Computed values

| formula | symmetry | method | result |
|---|---|---|---|
| Nb2NiRh2 | C2/m | r2SCAN | field gradient Vzz (Nb) 1.63 ×10²¹ V/m²; field gradient's asymmetry (Nb) 0.67; quadrupole coupling size (Nb) 12.6 MHz; highest NQR line (Nb) 2.02 MHz; field gradient Vzz (Ni) -2.43 ×10²¹ V/m²; field gradient's asymmetry (Ni) 0.90 |
| Al$_{3}$Zn$_{2}$Ag | Cmc2$_{1}$ | r2SCAN | shear modulus 41.4 GPa; Young's modulus 107 GPa; Poisson ratio 0.29; density 5.23 g/cm³; hydrostatic bulk modulus 82.6 GPa; universal anisotropy index 0.45 |
| Ba3GaSn2O9 | P-3m1 | r2SCAN | calculated band gap 0.00 eV |
| paracelsian (barium aluminum silicate) | - | HSE06 | calculated band gap 6.70 eV |
| CuAg$_{4}$F$_{6}$ | P4/mnc | r2SCAN+U | field gradient Vzz (Ag) -4.06 ×10²¹ V/m²; field gradient's asymmetry (Ag) 0.14; field gradient Vzz (Cu) 24.4 ×10²¹ V/m²; field gradient's asymmetry (Cu) 0.00; quadrupole coupling size (Cu) 130 MHz; highest NQR line (Cu) 64.8 MHz |
| GaNi$_{6}$Ta | P4/mmm | r2SCAN | states at Fermi level with spin-orbit coupling 0.16 per eV per atom |
| Ga$_{2}$Ag$_{3}$Sr | C2/m | r2SCAN | mean Bader basin volume (Sr) 20.5 Å³; mean Bader basin volume (Ag) 21.6 Å³; mean Bader basin volume (Ga) 21.6 Å³ |
| MgAg2In2 | Pmmn | r2SCAN | reflectance (450 nm) 73 %; reflectance (550 nm) 67 %; reflectance (633 nm) 65 %; reflectance (650 nm) 65 % |